{"formula": "rhombohedral ordered In0.2Ga0.8As", "sg": "R3m", "case": "on the lattice of InGa4Sb5", "xc": "PBE", "mean nearest-neighbour distance [angstrom]": 2.691, "average distance from the As site to its 4 nearest neighbors [angstrom]": 2.730}
{"formula": "FeAs2", "sg": "Pnnm", "case": "on the lattice of RuAs2", "xc": "PBEsol", "mean nearest-neighbour distance [angstrom]": 2.433, "average distance from the Fe site to its 6 nearest neighbors [angstrom]": 2.435}
{"formula": "trigonal TiMo2ReS8", "sg": "P3m1", "case": "on the lattice of ZrMo2ReS8", "xc": "PBE+D3(BJ)", "mean nearest-neighbour distance [angstrom]": 2.415, "average distance from the Ti site to its 6 nearest neighbors [angstrom]": 2.419}
{"formula": "GaAlAsSb", "sg": "R3m", "case": "on the lattice of GaAlPSb", "xc": "PBEsol", "mean nearest-neighbour distance [angstrom]": 2.480, "average distance from the As site to its 4 nearest neighbors [angstrom]": 2.462}
{"formula": "NiAs-type CrTe", "sg": "P63/mmc", "case": "+2.4% biaxial strain in the (11-20) plane, other dimensions held", "xc": "PBEsol", "mean nearest-neighbour distance [angstrom]": 2.796, "shortest bond length from Cr to its first coordination sphere [angstrom]": 2.796, "maximum first-shell bond length around chromium [angstrom]": 3.035}
{"formula": "trigonal Ta2NbCrN4", "sg": "P3m1", "case": "-2.25% biaxial strain in the (11-20) plane, other dimensions held", "xc": "PBE", "mean nearest-neighbour distance [angstrom]": 1.923, "shortest bond length from Cr to its first coordination sphere [angstrom]": 1.834, "maximum first-shell bond length around chromium [angstrom]": 1.902}
{"formula": "cubic GaSn2", "sg": "Fm-3m", "case": "on the lattice of AgSn2", "xc": "PBEsol", "mean nearest-neighbour distance [angstrom]": 2.891, "average distance from the Ga site to its 8 nearest neighbors [angstrom]": 2.891}
{"formula": "rhombohedral InGa5AlSb7", "sg": "R3m", "case": "+2.4% biaxial strain in the (10-10) plane, other dimensions held", "xc": "PBE", "mean nearest-neighbour distance [angstrom]": 2.740, "shortest bond length from In to its first coordination sphere [angstrom]": 2.826, "maximum first-shell bond length around indium [angstrom]": 2.916}
{"formula": "trigonal AuCu3Sn4", "sg": "P-3m1", "case": "+2.4% shear strain between [11-20] and [1-100]", "xc": "PBE", "mean nearest-neighbour distance [angstrom]": 2.652, "shortest bond length from Au to its first coordination sphere [angstrom]": 2.708, "maximum first-shell bond length around gold [angstrom]": 2.866}
{"formula": "2H-GaP", "case": "+2% biaxial strain in the (10-10) plane, other dimensions held", "xc": "PBEsol", "mean nearest-neighbour distance [angstrom]": 2.371, "shortest bond length from Ga to its first coordination sphere [angstrom]": 2.371, "maximum first-shell bond length around gallium [angstrom]": 2.402}
{"formula": "tetragonal ordered W0.25Mo0.75", "sg": "P4/mmm", "case": "+1.5% biaxial strain in the (001) plane, other dimensions held", "xc": "PBEsol", "mean nearest-neighbour distance [angstrom]": 2.741, "shortest bond length from W to its first coordination sphere [angstrom]": 2.744, "maximum first-shell bond length around tungsten [angstrom]": 2.744}
{"formula": "tetragonal VWO5", "sg": "I4mm", "case": "on the lattice of GeWO5", "xc": "PBEsol", "mean nearest-neighbour distance [angstrom]": 1.799, "average distance from the V site to its 5 nearest neighbors [angstrom]": 1.805}